* the second transition state in the aqueous cleavage of the Si-O bond of Si(OSiH3)F2-OSiH3 (a cluster model of SiO2) by water (helped by acetic acid), 3 further explicit waters, etchant at 1 mol/L, associative path; at this point: 2 H transfers: B3LYP-D4/C-PCM internuclear distance of the scissile Si–O bond to the leaving group 1.682 Å, magnitude of the imaginary vibrational frequency 649 1/cm
* clean amorphous InGaZnO4, surface O atom (bonded to H and 2 Ga; donating an H bond to O; 0.3 Å below the adsorbate-free surface's top heavy atom) beside reacted H2O2 (split into HO2 (on Zn) and H (on O)), coverage 0.86 × 10¹⁴ cm⁻²: r2SCAN on r2SCAN+rVV10 geometries (remark: one small patch, and a learned potential made the glass; other products may be lower) ground-state q_Bader(O) -1.26 e, Bader charge on O in the core-hole state, including the charge of the hole -0.82 e
* amorphous HfO2 with 6.7 OH per nm², reaction [C6H5S]* + HfCl4 → Cl* + [C6H5S]HfCl3 at a full inhibitor layer of benzenethiol (bound by PhSH + OH* → C6H5S* + H2O; 4.2 per nm²), less one molecule per cell,, 1.19 nm² cell: r2SCAN+rVV10 (remark: not checked against measurements; in the adsorbed product the ligand only bridges to the surface; one patch of a glass that a learned potential made) reaction energy to the adsorbed products, relative to the separated reactants -0.91 eV
* reaction TaH(Cp)* → Ta(Cp)* + H* on N-terminated ε-TaN(10-11): RPBE//rev-vdW-DF2 (remark: this method puts whole depositions too far uphill) reaction energy with each species adsorbed separately 0.07 eV
* fcc iridium, Cr at a substitutional site: RPBE local magnetic moment on the solute atom 1.4 μB, change in total magnetic moment due to the defect 0.8 μB
* adsorbed F atom (F_ad) on free-standing monolayer 1T-SnS2: HSE06 hybrid DFT (remark: the same atoms are lower as another defect; not checked against measurements) binding energy of the free neutral atom to the sheet (positive if bound) 1.29 eV
* the reaction AlH2(dmap)* → AlH2* + dmap* on Al-terminated θ-CuAl2(001), dmap: 1-dimethylamino-2-propoxide: r2SCAN+rVV10//rev-vdW-DF2 (remark: the same calculation in rev-vdW-DF2 missed its lab check; DFT didn't follow the whole path) ETS − EIS, with the adsorbed reactant as initial state 1.59 eV, ETS − E(gas-phase reactant) -0.94 eV
* Sr-doped polar orthorhombic Hf0.5Zr0.5O2 (Pca2₁) with Sr on 3.12% of cation sites and charge-compensating vacancies on 1.56% of O sites, film orientation (001), -3% biaxial strain, Zr16Hf15SrO63 simulation cell, one quasi-random structure: HSE06 on r2SCAN+rVV10 geometries (remark: not checked against measurements) computed Eg (counting any defect levels) 5.33 eV
* gaseous AlCl(SMe), name: chloro(methanethiolato)aluminium: ωB97M-V//ωB97X-D3(BJ) E(cation, optimized) − E(cation, neutral geometry) -0.92 eV, E(anion//anion) − E(anion//neutral) -0.54 eV
* C at the Σ7 symmetric tilt grain boundary with [0001] tilt axis and (21-30) boundary plane in hcp Ru, A = 0.61 nm² per solute: DFT (PBEsol) (remark: only its sign in r2SCAN was checked against measurements; the host has moments that may be an artifact) ΔW_sep per solute atom (Rice-Wang), solute at the most stable site of either fracture surface, negative for embrittlement -0.36 eV
* interstitial F at the Σ3 (112)[1-10] symmetric tilt grain boundary in fluorite CoSi2, 0.96 solute atoms/nm²: PBEsol + Landauer transport (remark: the same calculation in r2SCAN missed its lab check on pure metals' clean boundaries; may not be converged) impurity-induced excess boundary resistance (resistance × area) 0.090 fΩ m², RA product 1.70 fΩ m², mean reflection coefficient for electrons 58.1 %, ballistic Landauer conductance per unit area 0.3422 ×10¹⁵ S/m²
* one additional Cu atom in an sp²-bonded amorphous BN network, q = +1, average of the lowest-energy sites of the cells: r2SCAN meta-GGA (remark: the glass is a bond-switching model; the guest binds to a flaw of the glass in some cells) Bader effective charge of Cu, positive for electron loss 0.61 e, N↑ − N↓ 0 μB